Simulation summary

Task: estimate the SCAN result for HfPtTe4 (space group P2/m) (on the lattice of TiPtTe4).
Answer: DOS within ~0.2 eV of EF 0.351 states/eV per atom

Task: estimate the PBEsol result for Co2C (dicobalt carbide) (space group P-31m).
Answer: DOS within ~0.2 eV of EF 1.127 states/eV per atom

Q: What does vdW-DF give for Zr3S2Se2Te2 (space group P3m1)?
A: The DOS within ~0.2 eV of EF is 0.199 states/eV per atom.

Task: estimate the PBEsol+SOC result for VO2 (space group C2/m).
Answer: DOS within ~0.2 eV of EF 0.435 states/eV per atom, max. atomic spin moment ms 1.334 Bohr magnetons and largest orbital moment magnitude on any atom 0.026 Bohr magnetons

Task: estimate the r2SCAN result for Ca4Mn3Zn (space group Pmm2) (at 3 GPa).
Answer: DOS within ~0.2 eV of EF 0.835 states/eV per atom, spin polarization ratio near the Fermi energy -32.49 % and max. atomic spin moment ms 4.049 Bohr magnetons

Task: estimate the mBEEF result for Y2AuMg (space group Fm-3m) (-2% biaxial strain in the (111) plane).
Answer: DOS within ~0.2 eV of EF 0.681 states/eV per atom, average vF 4.134 10⁵ m/s, total energy per atom referenced to zero strain 7.874 meV atom⁻¹ and avg. in-plane stress (+ = tension) -2.585 GPa

Q: What does TPSS give for tetragonal SrCuO2?
A: The DOS within ~0.2 eV of EF is 0.180 states/eV per atom and the average vF is 6.728 10⁵ m/s.

Task: estimate the r2SCAN result for V2Cu (space group Fmmm).
Answer: DOS within ~0.2 eV of EF 0.757 states/eV per atom and average vF 3.557 10⁵ m/s

Task: estimate the r2SCAN result for OsAl2B2 (space group P4/mbm) (on the lattice of FeAl2B2).
Answer: DOS within ~0.2 eV of EF 0.223 states/eV per atom, Voigt–Reuss–Hill shear modulus 181.1 GPa, VRH-averaged elastic modulus E 461.8 GPa, second-order elastic constant C11 785.5 GPa, second-order elastic constant C12 191.4 GPa and second-order elastic constant C13 166.4 GPa

Q: What does r2SCAN+rVV10 give for In2Al2PAs3 (space group Cmmm)?
A: The DOS within ~0.2 eV of EF is 0.445 states/eV per atom.

Task: estimate the PBEsol result for V2MoSn (space group Ama2) (-0.75% biaxial strain in the (010) plane) (remark: doubtful: the average over energy may be far from the value at the Fermi level itself, and can even change the other way).
Answer: DOS within ~0.2 eV of EF 0.629 states/eV per atom

Q: What does r2SCAN give for Pb2HgZnSe4 (space group Pmmm)?
A: The DOS within ~0.2 eV of EF is 0.286 states/eV per atom.

Q: What does r2SCAN give for Ca2Pt2Al (space group Immm) (-0.75% uniaxial strain along [001])?
A: The DOS within ~0.2 eV of EF is 0.380 states/eV per atom, the total energy per atom referenced to zero strain is 0.357 meV atom⁻¹ and the uniaxial stress (tension positive) is -0.702 GPa.

Task: estimate the optB86b-vdW result for LaAg5 (space group F-43m).
Answer: DOS within ~0.2 eV of EF 0.571 states/eV per atom

Task: estimate the LDA result for Sn4SiC5 (space group R3m).
Answer: DOS within ~0.2 eV of EF 0.197 states/eV per atom

Task: estimate the HISS result for Rh2CoPtAl4 (space group R-3m) (+1% biaxial strain in the (0001) plane).
Answer: DOS within ~0.2 eV of EF 0.137 states/eV per atom, spin polarization ratio near the Fermi energy 27.51 % and max. atomic spin moment ms 1.697 Bohr magnetons

Q: What does LDA give for Na2FeRuSe6 (space group R-3)?
A: The DOS within ~0.2 eV of EF is 0.774 states/eV per atom, the spin polarization ratio near the Fermi energy is 5.62 % and the max. atomic spin moment ms is 2.043 Bohr magnetons.

Q: What does HSE12s give for YCu2Sn2 (space group P4/nmm) (+2% biaxial strain in the (001) plane, other dimensions held) (remark: doubtful)?
A: The DOS within ~0.2 eV of EF is 0.270 states/eV per atom.

Task: estimate the HSE06 result for V2CrMo (space group P4/mmm).
Answer: DOS within ~0.2 eV of EF 0.653 states/eV per atom and average vF 6.375 10⁵ m/s

Task: estimate the HSE12 result for SmNiRuGe2 (space group I-4m2) (remark: doubtful: the run may have ended in a false, metastable or unconverged electronic or spin state).
Answer: DOS within ~0.2 eV of EF 0.252 states/eV per atom, spin polarization ratio near the Fermi energy 18.23 % and max. atomic spin moment ms 5.864 Bohr magnetons

Q: What does PBEsol give for Ge2Si (space group I4/mmm)?
A: The DOS within ~0.2 eV of EF is 0.440 states/eV per atom, the average vF is 11.92 10⁵ m/s, the second-order elastic constant C11 is 67.24 GPa, the second-order elastic constant C12 is 69.55 GPa, the second-order elastic constant C13 is 63.03 GPa and the second-order elastic constant C33 is 80.50 GPa.

Q: What does PBEsol give for Zr6ZnBi2 (space group P-62m)?
A: The DOS within ~0.2 eV of EF is 0.570 states/eV per atom, the Voigt–Reuss–Hill shear modulus is 58.33 GPa, the VRH-averaged elastic modulus E is 149.0 GPa, the second-order elastic constant C11 is 193.1 GPa, the second-order elastic constant C12 is 81.52 GPa and the second-order elastic constant C13 is 76.63 GPa.

Task: estimate the r2SCAN result for Zr2TaMn3 (space group P4/mmm) (+1.6% uniaxial strain along [001], other dimensions held).
Answer: DOS within ~0.2 eV of EF 1.148 states/eV per atom and max. atomic spin moment ms 3.064 Bohr magnetons

Task: estimate the WC result for PtCu5Al4 (space group P3m1) (-2.4% biaxial strain in the (0001) plane).
Answer: DOS within ~0.2 eV of EF 0.291 states/eV per atom